Calculated properties

Formula	Symmetry	Theory	Remark	ΔE_mix vs. Pmm2 Ca4Au3Zn and Pmm2 Ca4Pd3Zn [meV per atom]
Ca8Pd3Au3Zn2	Fmm2	optB88-vdW	doubtful: it includes the strain energy of another functional's geometry	-8.167